Simulation summary

gas-phase reaction SiCl3(OiPr) → SiCl3 + OiPr
functional: a collision-limit estimate on PBE0-D3(BJ)
remark: not checked against measurements
upper-limit estimate of log10(k_∞ / s⁻¹) at T = 200 °C: -31.9
upper-limit estimate of log10(k_∞ / s⁻¹) at T = 300 °C: -22.8
upper-limit estimate of log10(k_∞ / s⁻¹) at T = 400 °C: -16.4

rhombohedral ZnInGaO₄ (space group R3m), K atom occupying a Zn lattice site
functional: r2SCAN with HSE06 band edges + a polaron self-interaction correction
remark: such peaks were too low in GaN; this method missed its lab check on levels
PL band maximum ħω_max for radiative capture of a CBM electron in charge state 0: 1.14 eV

non-crystalline In–Ga–Zn oxide with [In]:[Ga]:[Zn] = 2:1:1, Zn atom (bonded to 4 O; 3.21 Å from the defect) at an O vacancy (charge 0; the missing O was bonded to 1 In and 2 Ga; nearest metals In at 1.5 Å, Ga at 1.7 Å, Ga at 2.8 Å, Zn at 3.2 Å and Zn at 3.3 Å)
functional: LAK on r2SCAN geometries
remark: such values missed their lab check; a learned potential made the glass
QCC C_Q for Zn-67: 28.7 MHz

Ti(NMe2)4 adsorbed on bare Ru(0001), coverage 0.99 per nm², intact
functional: vdW-DF2
remark: the same calculation in r2SCAN+rVV10 missed its lab check
ΔE_ads (negative means binding): -1.56 eV

second transition state in the aqueous cleavage of the Si-N bond of Si(NHSiH3)2(OH)-NHSiH3 (a cluster model of silicon nitride) by two HF, 3 further explicit waters, etchant at 1 mol/L, its parts already together, associative path; at this point: Si-N breaks
functional: ωB97M-V/SMD//B3LYP-D4
Wiberg bond index of the Si–N bond to the leaving group: 0.14
intrinsic atomic orbital (IAO) charge on the Si center: 1.85 e
IAO charge on the leaving N: -1.00 e

bare Cu(111), SiH2I2 adsorbed on a full inhibitor layer of aniline (bound by aniline → C6H6N* + ½ H2; 5.4 per nm²), less one molecule per cell,, 1.48 nm² cell, gas at 10 Pa
functional: transition-state theory on rev-vdW-DF2//r2SCAN+rVV10
remark: not checked against measurements; with estimated vibrations
log10 θ_eq of the intact molecule at 400 °C, neglecting reactions: -11.2

amorphous In-Ga-Zn oxide (In:Ga:Zn = 1:3:6), O atom (bonded to 1 In, 1 Ga and 2 Zn; 3.81 Å from the defect) at interstitial H (charge -1; as a hydroxyl; nearest metals Zn at 2.5 Å, Ga at 2.5 Å, In at 2.6 Å, Zn at 2.6 Å and Zn at 2.9 Å)
functional: DFT (r2SCAN)
remark: not checked against measurements; a learned potential made the glass; metals trap two of the electrons, and in HSE06 such forms are almost never as stable as charge +1; includes a lasting rearrangement of the glass; without the cell's charged background, about 0.2 eV higher per unit of positive charge; with the core hole its sign may differ
O 1s XPS binding energy shift (initial-state approximation) referenced to the mean of all O sites in the defect-free film: 0.14 eV
defect-induced initial-state shift in the O 1s binding energy of the same atom: -0.16 eV

clean RuAl(110) surface, intact adsorbed SOCl2, coverage 1.00 per nm²
functional: r2SCAN on r2SCAN+rVV10 geometries
remark: partly dissociated, with a bond stretched by over 18%; at best metastable, as a reacted form is lower
work function of the adsorbate-covered surface: 5.16 eV

NbAs (space group I41md), free-standing 1.29 nm diameter [110] nanowire, 36 atoms per repeat, as Nb18As18, 300 K, current along the wire
functional: PBEsol on rescaled r2SCAN geometries
remark: not checked against measurements; partly reconstructed from the ideal cut; the k-mesh may miscount a channel
ballistic conductance: 4.90 G₀
Sharvin conductance per unit area: 0.297 ×10¹⁵ S/m²
conductance per unit cross section relative to bulk in the ballistic limit: 4.82
conductivity normalised by its bulk value at the same constant τ: 2.46

a-SiO2 slab with 4.1 surface OH per nm², inhibitor layer of butanoic acid (bound by nPrCOOH + OH* → C4H7O2* + H2O), 1.45 nm² cell
functional: r2SCAN+rVV10
remark: this method missed its lab check on layers' densities and losses; one patch of a glass that a learned potential made; the slab has a lower form
reaction energy per newly adsorbed molecule as the surface density rises from 0 to 0.7 molecules/nm²: -0.29 eV
reaction energy per newly adsorbed molecule as the surface density rises from 0.7 to 1.4 molecules/nm²: -0.07 eV
reaction energy per newly adsorbed molecule as the surface density rises from 1.4 to 2.1 molecules/nm²: 0.20 eV
reaction energy per newly adsorbed molecule as the surface density rises from 2.1 to 2.8 molecules/nm²: -0.08 eV
reaction energy per newly adsorbed molecule as the surface density rises from 2.8 to 3.4 molecules/nm²: 0.16 eV
reaction energy per newly adsorbed molecule as the surface density rises from 3.4 to 4.1 molecules/nm²: 0.48 eV

monoclinic ZrO2 (space group No. 14), bismuth atom occupying a zirconium lattice site (Bi_Zr), in its lowest form at each charge
functional: hybrid DFT (HSE06)
remark: not checked against measurements
formation energy change ΔE_form at the VBM for defect charge +1 and a -1.5% hydrostatic change in cell volume: 40 meV
formation energy change ΔE_form at the VBM for defect charge +1 and a +1.5% hydrostatic change in cell volume: -65 meV
change in defect formation energy at -2% biaxial strain in the (001) plane for charge state +1, with the Fermi level at the VBM: -100 meV
change in defect formation energy at +2% biaxial strain in the (001) plane for charge state +1, with the Fermi level at the VBM: -9 meV
formation energy relative to the unstrained crystal at -1% strain under [100] uniaxial stress, charge +1, Fermi energy at the valence band edge: -25 meV
formation energy relative to the unstrained crystal at +1% strain under [100] uniaxial stress, charge +1, Fermi energy at the valence band edge: 20 meV

the gas-phase silylation MoOCl4 + SiHCl3 → MoO(SiCl3)Cl3 + HCl
functional: ωB97X-D3(BJ)
bond length r(Mo–Cl) (reactant 1, reacting bond): 2.27 angstrom
Mo-Cl Mayer BO (reacting bond, reactant 1): 1.09
Hirshfeld atomic charge on molybdenum in reactant 1: 0.82 e
R_H–Si (reacting bond in reactant 2): 1.47 angstrom
H-Si Mayer BO (reacting bond, reactant 2): 0.94

solution-phase equilibrium [Fe(C2HO4)(H2O)5]²⁺ ⇌ [Fe(C2O4)(H2O)4]⁺ + H⁺ + H2O (solvent: water), ligand, in any protonation state: oxalate
functional: r2SCAN-D4/SMD//B3LYP-D4 with 12 explicit outer waters
remark: the same calculation in ωB97M-V/SMD missed its lab check; the method's mean absolute error on like measurements is 2.6 log units
pK_a at 25 °C: -4.0

bixbyite In2O3 (space group Ia-3), Ti on In's site next to interstitial O, charge 0, spin 1/2, on the In site with 6 O at a mean 2.19 Å, about C1 symmetry, nucleus: In with 6 O at 2.12 to 2.27 Å, 2.64 Å from the atom with the most spin
functional: hybrid DFT (HSE06)
remark: this charge is never the stable one
atomic spin population (Voronoi partitioning): 0.002 electrons
s-projected spin magnetization within the atom's PAW sphere: -0.003 electrons
p contribution to the site's PAW-sphere spin magnetisation: -0.001 electrons
d-orbital spin population in the atom's PAW sphere: 0.002 electrons

amorphous In-Ga mixed oxide with a molar In-to-Ga ratio of 2:1, In atom (bonded to 6 O; 2.78 Å from the defect) at interstitial H (charge -1; as a hydroxyl; nearest metals In at 2.4 Å, In at 2.6 Å, In at 2.7 Å, In at 2.8 Å and Ga at 3.1 Å)
functional: LAK on r2SCAN geometries
remark: such values missed their lab check, which had only other elements; a learned potential made the glass; metals trap two of the electrons, and in HSE06 such forms are almost never as stable as charge +1
¹¹⁵In C_Q: 226 MHz

MgO, interstitial nickel atom (Ni_i), in the lowest form on its migration path
functional: DFT (PBEsol)
remark: not checked against measurements
relaxation volume ΔV_rel of the 0 charge state: 23.5 Å^3